DFT results

rhombohedral polonium, neutral C interstitial defect, supercell of 32 atoms by GGA-PBEsol → density of states within about 0.4 eV of the Fermi energy 0.608 states/eV per atom
BaInAs (space group Pnma, No. 62) by OFR2 → density of states within about 0.4 eV of the Fermi energy 0.218 states/eV per atom
In₃Bi₃SeS₇ (space group Cm, No. 8) by GGA-PBEsol → density of states within about 0.4 eV of the Fermi energy 0.237 states/eV per atom, energy of mixing ΔE_mix (reference states: In₃Bi₃Se₈ and In₃Bi₃S₈, both in space group R-3m) 1.746 meV/atom
MnGa₄ (space group R-3m, No. 166), Al replacing Ga, 1 in every 24 substituted by HSE → density of states within about 0.4 eV of the Fermi energy 0.233 states/eV per atom, M_tot per cell 0.000 μB, maximum site-projected spin moment 2.997 μB